Within rev-vdW-DF2//r²SCAN+rVV10, the reaction N (adatom) + Si (top layer) → N (top layer) + Si (adatom) (an adatom's exchange into the top layer) on clean Si₀.₇₅Ge₀.₂₅(001)-(2×1) with a_in-plane = a_Si (ε = −1.0%) (2.36 nm² cell) (remark: not checked against measurements; one random arrangement of the alloy) is found to have a reaction energy of 0.48 eV and a reaction energy (to the product, at the best site found) of 0.29 eV.

The reaction AsH3(g) → AsH2* + H* (dissociative adsorption) at two atoms of one trimer (bare As and bare As) on clean (111)B surface of InAs with 2×2 reconstruction (1.92 nm² cell) was studied in RPBE//r²SCAN+rVV10 (remark: not checked against measurements; other bonds change too), where its reaction energy (from the separated reactants to the product) equals 1.35 eV.

the reaction CCCHCHO* + O* → CCCHCO* + OH* on the Rh(100) surface was studied in RPBE//rev-vdW-DF2 (remark: not checked against measurements), where its reaction energy (each species adsorbed separately) equals -0.22 eV.

Within optB88-vdW//rev-vdW-DF2, the reaction CH3CH2I* → CH3CHI* + H* on Ru(0001) precovered with 1.3 dmbd per nm² (1.59 nm² cell, dmbd: 2,3-dimethylbutadiene) (remark: not checked against measurements) is found to have a reaction energy (each species adsorbed separately) of 1.67 eV.

Within r²SCAN+rVV10, the etch step (*Si)SiI3 → *SiI + SiI2(g) (SiI2 leaving; once the site has reacted with 2 HI) on Si(100)-(2×1), with one H on each dimer atom (1.18 nm² cell) (remark: this method missed its lab check on desorption; may include the relief of strain in an etched pit) is found to have a reaction energy (to the separated products) of 1.52 eV and a desorption energy of the gaseous product of 0.65 eV.

CHNH(ads) → CNH(ads) + H(ads) on Al/Cu-terminated η2-CuAl(001) in the b < c < a axis setting was studied in rev-vdW-DF2 (remark: not checked against measurements), where its reaction energy (each species adsorbed separately) equals 1.14 eV.

Within RPBE//r²SCAN+rVV10, the ligand transfer F* + TiCl4 → Cl* + TiFCl3, which hands Cl to a top Ga atom (originally bonded to 3 N and 3 F) on (0001) surface of GaN with an F : top-Ga ratio of 3 : 4 (1.40 nm² cell) (remark: not checked against measurements; other bonds change too; the polar slab has an unscreened field) is found to have a reaction energy (from the most strongly bound state found to the separated products) of 0.88 eV.

The reaction Sr-O + HCl → Sr-Cl + H-O of one molecule with one Sr-O bond in vitreous SrTiO₃ (at one 2.48 Å bond picked for a low transition state, with the attacked Sr bonded to 7 O, and the leaving O to 1 Ti and 3 Sr at angles of 96°, 98° and 156° to the bond) was studied in PBE0-D3(BJ) on r²SCAN+rVV10 geometries (remark: the same calculation in r2SCAN+rVV10 missed its lab check on reaction energies; a learned potential made the glass; other bonds change too; the search is unsure in glasses with a metal; the molecule falls apart with no barrier; the attacked bond doesn't fully break), where its reaction energy (from the free gas and the empty glass, negative if favourable) equals -1.97 eV.

Cl atom transfer from adsorbed AlH(CH₃)₂Cl to the Al-terminated NiAl(100) surface, leaving AlH(CH₃)₂* was studied in r²SCAN+rVV10//rev-vdW-DF2 (remark: this method puts whole depositions too far uphill; a bond is so stretched that an adsorbate may be little more than its pieces), where its reaction energy (each species adsorbed separately) equals -0.26 eV.

Within PBE0-D3(BJ) on r²SCAN+rVV10 geometries, the reaction In-O + HCl → In-Cl + H-O of one molecule with one In-O bond in vitreous InGaZnO₄ (at one 2.2 Å bond picked as typical, with the attacked In bonded to 5 O, and the leaving O to 2 Zn and 2 In at angles of 103°, 104° and 105° to the bond) (remark: the same calculation in r2SCAN+rVV10 missed its lab check on reaction energies; a learned potential made the glass; other bonds change too; the search is unsure in glasses with a metal; the molecule falls apart with no barrier) is found to have a reaction energy (from the free gas and the empty glass, negative if favourable) of 0.81 eV.

Within RPBE//rev-vdW-DF2, the reaction CCCH2CH2CH(O)CO* → CCCH2CH2CH(C)O* + O* on Ir(100) (remark: not checked against measurements) is found to have a reaction energy (each species adsorbed separately) of 0.17 eV.

the surface reaction SiHF₂_ads → SiF₂_ads + H_ads on Ti₅Si₃(0001), Si/Ti termination was studied in RPBE//rev-vdW-DF2 (remark: not checked against measurements; the program warned about an electronic state), where its reaction energy (each species adsorbed separately) equals -0.59 eV.

The reaction I* + H* → HI(g) (recombinative desorption) at facing atoms of two dimer rows (Ge-I and Ge-H) on otherwise bare Si(001)-(2×1) (2.36 nm² cell) was studied in RPBE//r²SCAN+rVV10 (remark: not checked against measurements; a state with two lone dangling bonds may have a lower, spin-polarized form), where its reaction energy (to the separated products) equals 1.20 eV.

the reaction Co(acac)* + H* → Co* + Hacac* on Co/Si-terminated CoSi2(110) (Hacac: acetylacetone (enol), acac: acetylacetonate) was studied in optB88-vdW//rev-vdW-DF2 (remark: this method puts whole depositions too far uphill), where its reaction energy (each species adsorbed separately) equals -0.30 eV.

Within rev-vdW-DF2, the reaction Al(CH3)2Cl* + RuCl2(CO)3* → Al(CH3)2Cl2* + RuCl(CO)3* on Al/Ru-terminated RuAl(110) (remark: this method puts whole depositions too far uphill; a bond is so stretched that an adsorbate may be little more than its pieces) is found to have a reaction energy (each species adsorbed separately) of -0.46 eV.

the elementary step C₂H₂_ad → 2 CH_ad on Al-terminated Ni₂Al₃(101̄1) was studied in RPBE//rev-vdW-DF2 (remark: not checked against measurements), where its reaction energy (each species adsorbed separately) equals -1.43 eV.

the reaction Al(CH3CH(CH2)CH3)3Cl* + ZrCl3* → Al(CH3CH(CH2)CH3)2Cl* + Zr(CH3CH(CH2)CH3)Cl3* on Al-terminated D023-ZrAl3(110) was studied in rev-vdW-DF2 (remark: this method puts whole depositions too far uphill), where its reaction energy (each species adsorbed separately) equals -0.95 eV.

The reaction Al-O + HCl → Al-Cl + H-O of one molecule with one Al-O bond in vitreous Al₃O₃N (at one 1.83 Å bond picked as typical, with the attacked Al bonded to 4 O and 1 N, and the leaving O to 3 Al at angles of 114° and 129° to the bond) was studied in r²SCAN on r²SCAN+rVV10 geometries (remark: the same calculation in r2SCAN+rVV10 missed its lab check on reaction energies; a learned potential made the glass; other bonds change too; the search is unsure in glasses with a metal; the molecule falls apart with no barrier; the attacked bond doesn't fully break), where its reaction energy (from the free gas and the empty glass, negative if favourable) equals 3.25 eV.

the reaction ZrCpCl* → Zr(Cp)* + Cl* on Si-terminated ZrSi2(021) (axes c < a < b) was studied in r²SCAN+rVV10//rev-vdW-DF2 (remark: this method puts whole depositions too far uphill), where its reaction energy (each species adsorbed separately) equals -0.20 eV.

Mo(NH)Br₄* → Mo(HBr)NBr₃* on the Mo/N-terminated β-Mo₂N(001) surface was studied in RPBE//rev-vdW-DF2 (remark: this method puts whole depositions too far uphill), where its reaction energy (each species adsorbed separately) equals 1.24 eV.

Within rev-vdW-DF2, the reaction WO(CH₃)Cl₃* + H* → WOCl₃* + CH₄* on the W(110) surface (remark: this method puts whole depositions too far uphill) is found to have a reaction energy (each species adsorbed separately) of -0.25 eV.

Within r²SCAN+rVV10//rev-vdW-DF2, PtF₆(a) + Si(CH₃)₃(a) → PtF₅(a) + SiF(CH₃)₃(a) on a Pt(111) surface (remark: this method puts whole depositions too far uphill) is found to have a reaction energy (each species adsorbed separately) of -1.23 eV.

SiCl₂* → SiCl* + Cl* on F-precovered, Si-terminated Mo₃Si(110) (14.8 F/nm²) (1.35 nm² cell) was studied in optB88-vdW//rev-vdW-DF2 (remark: not checked against measurements; the surface itself rearranges; the layer rearranges into a lower form than its reference; the layer rearranges into a higher form than its reference, and a lower one may exist; the layer has a lower arrangement that the search missed; may include a further rebuilding of the surface), where its reaction energy (each species adsorbed separately) equals 0.07 eV.

The etch step *Si + *NH2 + HBr(g) → *Si-Br + NH3(g) (HBr turning NH2 into NH3; once the site has reacted with 2 HBr) on bare β-Si3N4(0001) (1.50 nm² cell) was studied in RPBE//r²SCAN+rVV10 (remark: not checked against measurements; a ligand bridges two atoms, which the equation doesn't show; the surface is metastable, as it has a lower form), where its reaction energy (from the separated reactants to the separated products) equals -0.28 eV.

The reaction Si-O + CH3OH → Si-OCH3 + H-O of one molecule with one Si-O bond in OSG network (SiCOH) of composition Si₂₂C₂₂O₃₃H₆₆ with as many CH3 groups as silicon atoms (mean over 3 typical bonds) was studied in r²SCAN+rVV10 (remark: this method missed its lab check on reaction energies; the glass is a bond-switching model), where its reaction energy (from the free gas and the empty glass, negative if favourable) equals 0.13 eV.

the reaction AlH(CH3)2* → Al(CH3)2* + H* on Al/Sc-terminated Al3Sc(111) precovered with 8.6 Cl per nm² (1.16 nm² cell) was studied in RPBE//rev-vdW-DF2 (remark: this method puts whole depositions too far uphill; the layer rearranges into a higher form than its reference, and a lower one may exist), where its reaction energy (each species adsorbed separately) equals -0.74 eV.

The reaction Ge-Ge + H2O → Ge-OH + H-Ge of one molecule with one Ge-Ge bond in vitreous GeSe (at one 2.56 Å bond picked as typical, with the attacked Ge bonded to 1 Se and 2 Ge, and the leaving Ge to 1 Se and 3 Ge at angles of 98°, 128° and 132° to the bond) was studied in r²SCAN+rVV10 (remark: this method missed its lab check on reaction energies; a learned potential made the glass; the attacked bond doesn't fully break; includes a lasting rearrangement of the glass), where its reaction energy (from the free gas and the empty glass, negative if favourable) equals 0.54 eV.

Within r²SCAN+rVV10, the etch step SF4(g) → 2 F (each on 1 Hf) + SF2 (on 1 O), with the surface's O-Hf formed, and Hf-O and Hf-O parted (SF4 breaking its S-F bond) on bare a-HfO₂ (1.19 nm² cell) (remark: not checked against measurements; one patch of a glass that a learned potential made) is found to have a reaction energy (from the separated reactants to the product) of -3.60 eV.

the reaction Al(acac)(CH3)2* → Al(CH3)2* + acac* on Al/Cu-terminated θ-CuAl2(101) (acac: acetylacetonate) was studied in RPBE//rev-vdW-DF2 (remark: this method puts whole depositions too far uphill), where its reaction energy (each species adsorbed separately) equals -0.22 eV.

Within RPBE//rev-vdW-DF2, CH₃OH* dissociation to CH₂OH* and H* on Mo/Si-terminated t-MoSi₂(110) (remark: not checked against measurements) is found to have a reaction energy (each species adsorbed separately) of 0.66 eV.

Within r²SCAN+rVV10//rev-vdW-DF2, the surface reaction CH₃C(O)CHCCH(ads) → CH₂C(O)CHCCH(ads) + H(ads) on ScSi(010) with mixed Sc/Si termination (c < a < b) (remark: not checked against measurements) is found to have a reaction energy (each species adsorbed separately) of 0.15 eV.

Within r²SCAN+rVV10, the reaction Y-O + NH3 → Y-NH2 + H-O of one molecule with one Y-O bond in vitreous Y₂O₃ (at one 2.19 Å bond picked for a low transition state, with the attacked Y bonded to 6 O, and the leaving O to 3 Y at angles of 113° and 124° to the bond) (remark: this method missed its lab check on reaction energies; a learned potential made the glass; other bonds change too; the search is unsure in glasses with a metal; the attacked bond doesn't fully break; includes a lasting rearrangement of the glass) is found to have a reaction energy (from the free gas and the empty glass, negative if favourable) of -0.45 eV.